Computed values

crystal	system	method	remark	⁷¹Ga quadrupolar coupling constant C_Q [MHz]
amorphous InGaZnO4 (a-InGaZnO4)	Ga atom (bonded to 4 O at 1.80 to 1.88 Å), defect-free, quenched sample 8	LAK on r2SCAN geometries	such values missed their lab check; a learned potential made the glass	-15.6